First-principles data

ScCu₂Si₂ (space group I4/mmm)
functional: r2SCAN with spin–orbit coupling
remark: not checked against measurements
resistivity–mean free path product for transport along a, constant-λ approximation: 18.4 ×10⁻¹⁶ Ω m²
product of bulk resistivity and electron mean free path for current along c, with constant mean free path: 18.5 ×10⁻¹⁶ Ω m²
product of bulk resistivity and electron mean free path, averaged over current directions, with constant mean free path: 18.4 ×10⁻¹⁶ Ω m²

gas-phase dissociative ionization e⁻ + MeNO2 → CH2NO2 + H⁺ + 2 e⁻, parent molecule: nitromethane
functional: PBE0-D3(BJ)//ωB97X-D3(BJ)
0 K thermochemical limit for the reaction: 17.77 eV

α-quartz GeO2 (space group P3121), interstitial H
functional: HSE06 hybrid DFT
r_min(H–O), charge state q = +1: 1.00 angstrom
r_min(H–Ge), charge state q = -1: 1.53 angstrom

homogeneous gas reaction in which NbBr₅ and Si₂H₆ swap ligands to yield NbHBr₄ and SiH₃SiH₂Br
functional: ωB97X-D3(BJ)
molar reaction entropy Δ_rS at T = 298 K and p = 1 bar: 27.9 J/(mol K)
ZPE correction to ΔH_rxn: 2.8 kJ/mol